Calculated properties

Al(C2H5)2Cp adsorbed on Al/Cu-terminated η2-CuAl(001) (axes b < c < a) by r2SCAN+rVV10//rev-vdW-DF2 (remark: the same calculation in rev-vdW-DF2 missed its lab check; an adsorbate's ring lies on the surface, and has nearly left its metal) => formation energy (against Al(C2H5)2Cp(g)) -1.68 eV, reaction energy of formation from solid aluminum, gaseous CH₄ and gaseous H₂ 7.99 eV
atomic hydrogen adsorbed on the Si-terminated (101̄2) surface of NbSi₂ with 3.9 preadsorbed N(CH₃)₂ per nm², 1.53 nm² surface supercell by rev-vdW-DF2 (remark: this method missed its lab check on clean surfaces) => formation energy referenced to gas-phase H₂ -0.41 eV, change in adsorption energy relative to the clean surface (positive = weaker binding) 0.04 eV
interstitial H near the interface of pseudomorphic In0.5Ga0.5P on GaAs(001), 7.1 Å into the GaAs from interface 1, bonded to 1 As + 1 Ga at charge +1, bonded to 1 Ga at charge -1, Fermi level at the VBM of GaAs, against H2 molecules by HSE06 hybrid DFT (remark: one site in one model; not checked against measurements) => ΔEf, charge state +1 0.81 eV, ΔEf, charge state 0 2.05 eV, ΔEf, charge state -1 2.42 eV
SiHI₂* on Co/Si-terminated CoSi(100) precovered with 3.4 CH₂CHCH₂/nm², 1.17 nm² surface supercell by rev-vdW-DF2 (remark: this method missed its lab check on clean surfaces; the layer rearranges into a higher form than its reference, and a lower one may exist) => ΔEf (vs. HI(g), SiH₄(g), H₂(g)) -2.77 eV, change in adsorption energy relative to the clean surface (positive = weaker binding) 1.08 eV
N_O point defect close to the interface of amorphous Al₂O₃ on amorphous InGaZn₄O₇, 0.0 Å into the amorphous Al2O3 from interface 1, at a site bonded to 2 Al + 2 Zn, Fermi level at the VBM of amorphous InGaZn4O7, against N2 molecules and O2 molecules by r2SCAN meta-GGA (remark: one site in one model; not checked against measurements) => ΔEf, charge state 0 5.05 eV, ΔEf, charge state -1 5.64 eV
O interstitial near the Al₂O₃/4H-SiC(0001) interface, 0.4 Å into the amorphous Al2O3 from interface 2, the C face, (000-1), of 4H-SiC against Al2O3, bonded to 3 Si at charge +2, bonded to 2 Al + 1 C at charge -2, Fermi level at the VBM of 4H-SiC, against O2 molecules by HSE06 hybrid DFT (remark: one site in one model; not checked against measurements) => ΔEf, charge state 0 -1.34 eV
SiH₃SiH₂SiH₂* on Ni/Si-terminated NiSi(111) precovered with 8.6 CO/nm², 1.16 nm² surface supercell by optB88-vdW//rev-vdW-DF2 (remark: the same calculation in rev-vdW-DF2 missed its lab check on clean surfaces; the surface itself rearranges; the layer rearranges into a higher form than its reference, and a lower one may exist) => reaction energy of formation from gaseous SiH₄ and gaseous H₂ -0.47 eV, change in adsorption energy relative to the clean surface (positive = weaker binding) 0.53 eV
an Al vacancy near the interface of pseudomorphic Al0.25Ga0.75N on GaN(0001), 6.1 Å into the Al0.25Ga0.75N from interface 2, the N face, (000-1), of GaN against Al0.25Ga0.75N, at a site bonded to 4 N, Fermi level at the VBM of GaN, against fcc Al by HISS (remark: one site in one model; a hybrid's energy for a metal is a doubtful reference; not checked against measurements) => ΔEf, charge state 0 10.10 eV, ΔEf, charge state -1 11.71 eV, ΔEf, charge state -2 13.87 eV
CHOH adsorbed on the Mo(110) surface precovered with 4.5 × 10^14 N(CH₃)₂/cm², 1.12 nm² surface supercell by rev-vdW-DF2 (remark: this method missed its lab check on clean surfaces) => ΔEf (vs. CH₄(g), H₂O(g), H₂(g)) 1.24 eV
CH(O)CH₂CH₂CHCHCH₂CH₂CH ring adsorbed on Rh(100) by RPBE//rev-vdW-DF2 (remark: the same calculation in rev-vdW-DF2 missed its lab check) => ΔEf (vs. H₂O(g), CH₄(g), H₂(g)) 10.07 eV
substitutional N on the O site in amorphous Ga-Zn-O (Ga:Zn = 5:1), at an O site with original Ga–O bond lengths of 1.84, 1.86 and 2.01 Å, EF at the CBM, referenced to ½N₂ and ½O₂ by HISS (remark: a learned potential made the glass; not checked against measurements, and a related check on crystals missed; one site in one model; may include the glass's own relaxation; includes a lasting rearrangement of the glass) => ΔEf (charge +1) 7.07 eV
Rh(cyclo[CCHCHCHCH]) adsorbed on Al/Rh-terminated RhAl(110) precovered with 2.0 Al(CH3) per nm², 1.01 nm² surface supercell by rev-vdW-DF2 (remark: this method missed its lab check on clean surfaces; an adsorbed state may be short-lived) => reaction energy of formation from solid rhodium, gaseous CH₄ and gaseous H₂ 5.14 eV, change in adsorption energy relative to the clean surface (positive = weaker binding) -1.13 eV
CHOH adsorbed on Si-terminated HfSi(210) (axes b < c < a) by RPBE//rev-vdW-DF2 (remark: the same calculation in rev-vdW-DF2 missed its lab check) => ΔEf (vs. CH₄(g), H₂O(g), H₂(g)) 1.95 eV
interstitial H near the interface of HfO2 on Ge(001), 0.4 Å into the Ge from interface 2, the lower (001) face of Ge against HfO2, bonded to 1 O at charge +1, bonded to 1 O at charge -1, Fermi level at the VBM of Ge, against H2 molecules by r2SCAN meta-GGA (remark: one site in one model; its rebonding leaves an atom further out short of a bond; not checked against measurements) => ΔEf, charge state 0 1.53 eV
O_i point defect near the interface of a-Al₂O₃ on a-In₃GaZn₂O₈, 1.4 Å into the amorphous Al2O3 from interface 2, bonded to 1 Al + 2 O at charge +2, bonded to 3 Al + 1 In at charge -2, Fermi level at the VBM of amorphous In3GaZn2O8, against O2 molecules by HSE06 hybrid DFT (remark: one site in one model; not checked against measurements) => ΔEf, charge state +2 1.00 eV, ΔEf, charge state +1 0.94 eV, ΔEf, charge state 0 1.11 eV, ΔEf, charge state -1 2.78 eV
N vacancy close to the GaN(0001)/HfO₂ interface, 0.9 Å into the GaN from interface 2, the N face, (000-1), of GaN against HfO2, at a site bonded to 3 Ga + 1 Hf, Fermi level at the VBM of GaN, against N2 molecules by HISS (remark: one site in one model; not checked against measurements) => ΔEf, charge state +1 0.59 eV, ΔEf, charge state 0 3.93 eV, ΔEf, charge state -1 7.02 eV, ΔEf, charge state -2 11.34 eV, ΔEf, charge state -3 15.18 eV
S vacancy near the interface of amorphous SiO₂ on monolayer MoS₂, 1.5 Å into the monolayer MoS2 from interface 2, at a site bonded to 3 Mo, Fermi level at the VBM of monolayer MoS2, against orthorhombic S8 by HSE06+D3(BJ) (remark: one site in one model; includes a wider rearrangement of the stack; not converged with the cell's size; the defect moves or rebonds away from this site; not checked against measurements) => ΔEf, charge state 0 3.38 eV
Pt(CH₃)F₅ adsorbed on the Pt(111) surface by r2SCAN+rVV10//rev-vdW-DF2 (remark: the same calculation in rev-vdW-DF2 missed its lab check) => formation energy relative to Pt(s), CH₄(g), HF(g) and H₂(g) 3.86 eV
fluorine incorporated in place of oxygen in an amorphous oxide of In, Ga and Zn in the atomic ratio 2:1:1, O site originally coordinated by two Ga (1.86, 1.90 Å) and one In (2.05 Å), Fermi level at the CBM, referenced to ½F₂ and ½O₂ by HSE06 (relaxed in HSE06) (remark: a learned potential made the glass; not checked against measurements; one site in one model; includes a lasting rearrangement of the glass) => ΔEf (charge +1) -1.09 eV
CH₃O on the (111) surface of iridium precovered with 9.7 oxygen atoms per nm², 1.03 nm² surface supercell by RPBE//rev-vdW-DF2 (remark: the same calculation in rev-vdW-DF2 missed its lab check on clean surfaces; the layer rearranges into a higher form than its reference, and a lower one may exist; the search may have missed a lower arrangement of the layer) => ΔEf (vs. CH₄(g), H₂O(g), H₂(g)) 2.45 eV, change in adsorption energy relative to the clean surface (positive = weaker binding) 0.46 eV
SiH3SiH2SiH2 adsorbed on Si-terminated CoSi2(111) precovered with 1.8 PF3 per nm², 1.12 nm² cell by rev-vdW-DF2 (remark: this method missed its lab check on clean surfaces) => reaction energy of formation from gaseous SiH₄ and gaseous H₂ -0.97 eV
SiH2I adsorbed on Si-terminated PtSi(011) (axes b < a < c) precovered with 4.4 PF3 per nm², 1.58 nm² surface supercell by optB88-vdW//rev-vdW-DF2 (remark: the same calculation in rev-vdW-DF2 missed its lab check on clean surfaces; the surface itself rearranges; the layer rearranges into a higher form than its reference, and a lower one may exist; an adsorbed state may be short-lived; the layer has a lower arrangement that the search missed; the search may have missed a lower arrangement of the layer) => ΔEf (vs. SiH₄(g), HI(g), H₂(g)) -1.61 eV, change in adsorption energy relative to the clean surface (positive = weaker binding) 0.21 eV
substitutional F on the O site in amorphous In-Ga-O (In:Ga = 1:2), arithmetic mean of 3 sites, each with 2 In and 1 Ga adjacent to the defect anion, EF at the CB edge, μ set by ½F₂ and ½O₂ by HSE06 hybrid DFT (remark: a learned potential made the glass; not checked against measurements; some sites trap no further electrons) => ΔEf (charge +1) -0.59 eV
N_O point defect close to the interface of amorphous HfO₂ on amorphous InGa₃Zn₂O₈, 5.5 Å into the amorphous HfO2 from interface 1, at a site bonded to 4 Hf, Fermi level at the VBM of amorphous InGa3Zn2O8, against N2 molecules and O2 molecules by HISS (remark: one site in one model; includes a wider rearrangement of the stack; not checked against measurements) => ΔEf, charge state +3 -3.89 eV, ΔEf, charge state +2 -1.19 eV, ΔEf, charge state +1 2.43 eV